| formula | symmetry | system | method | remark | calculated min. direct gap [eV] | expt. |
|---|---|---|---|---|---|---|
| ordered Mg0.5Hg0.5S (11-20) | R3m | thickness t = 6.2 Å | revPBE | - | 1.895 | - |
| Br2ITl3 (11-20) | P-6m2 | thickness t = 4.5 Å | HSE03 | - | 3.426 | - |
| AlGe2S5Sb | P3m1 | - | HSE06@PBE | doubtful: the step to a band edge, which was taken from another method's bands, may not hold here | 0.993 | - |
| NSeTa (001) | P2_1/c | thickness t = 8.4 Å | r2SCAN+rVV10 | doubtful: the gap is so narrow that the bands may be crossed or inverted | 0.326 | - |
| ilmenite NaSbO3 | R-3 | (10-11) surface, 4.5 Å film | PBE0@PBE | - | 4.803 | bulk NaSbO3 (ilmenite, R-3): band gap = 3.6 eV |
| Cd5SSe2Te2 (11-20) | R3m | thickness t = 4.5 Å | PW91 | - | 2.175 | - |
| zinc-blende AlP | - | - | PBEsol | - | 3.133 | smallest direct gap = 3.6 eV (298 K) |
| ordered Ga0.5Al0.5As | R3m | - | r2SCAN | - | 1.465 | - |